Simulation summary

Compound  Space group  System  Theory  Remark  Surface energy σ [J m⁻²]
(11-20)-oriented Pb2O3 surface  No. 148  8.6 Å slab  DFT-PBEsol  -  0.63
(100)-oriented Zr2Te surface  No. 12  7.6 Å slab  DFT (r2SCAN)  -  0.86
(101)-oriented MgPd5Ag4 surface  No. 123  6.2 Å slab  EAM (force field)  -  1.24
(110)-oriented Zr2TaRh surface  No. 123  7.0 Å slab  vdW-DF3-opt2  doubtful: it includes the strain energy of another functional's geometry  2.20